| formula | space group | case | theory | remark | result |
|---|---|---|---|---|---|
| cobalt monosilicide (CoSi) | P213, #198 | free-standing (110) nanofilm (thickness 0.62 nm), 12 atomic layers, both faces Si-terminated and cut 0.58 Å above the next Co/Si layer, with 3.7 F atoms/nm² adsorbed in an ordered layer on the top face, 300 K, current along [001], by projection on atomic spheres | DFT-r2SCAN | magnetic here, unlike the bulk, perhaps spuriously; functionals differ widely on its moments; very sensitive to the Fermi level | fraction of the ballistic conductance carried by layer 6 from the top (Si) 1.3 %; fraction of the ballistic conductance carried by layer 7 from the top (Si) 1.2 %; fraction of the ballistic conductance carried by layer 8 from the top (Co/Si) 9.5 %; fraction of the ballistic conductance carried by layer 9 from the top (Co) 7.8 %; fraction of the ballistic conductance carried by layer 10 from the top (Co) 6.8 %; fraction of the ballistic conductance carried by layer 11 from the top (Co/Si) 12.3 % |
| HfSi2 | Cmcm | free-standing 1.48 nm diameter [100] nanowire, 39 atoms per repeat, as Hf13Si26, 300 K, current along the wire, by projection on atomic spheres | DFT-r2SCAN | partly reconstructed from the ideal cut; very sensitive to the Fermi level | ballistic conductance fraction at undercoordinated sites 64.0 % |
| NbSi2 | P6222 | free-standing 2.2 nm thick (0001) film, 10 atomic layers, 300 K, current along [11-20], by projection on atomic spheres | DFT-r2SCAN | - | fraction of the ballistic conductance carried by layer 1 from the top (Nb/Si) 20.2 %; fraction of the ballistic conductance carried by layer 2 from the top (Nb/Si) 12.9 %; fraction of the ballistic conductance carried by layer 3 from the top (Nb/Si) 6.8 %; fraction of the ballistic conductance carried by layer 4 from the top (Nb/Si) 7.1 %; fraction of the ballistic conductance carried by layer 5 from the top (Nb/Si) 7.3 %; fraction of the ballistic conductance carried by layer 6 from the top (Nb/Si) 5.8 % |
| Al3Ir | P63/mmc, #194 | free-standing (0001) nanofilm (thickness 0.39 nm), 3 atomic layers, both faces Al-terminated and cut 1.32 Å above the next Al/Ir layer, 300 K, current along [11-20], by projection on atomic spheres | DFT-r2SCAN | magnetic here, unlike the bulk, perhaps spuriously; another spin state competes | fraction of the ballistic conductance carried by layer 1 from the top (Al) 16.4 %; fraction of the ballistic conductance carried by layer 2 from the top (Al/Ir) 67.3 % |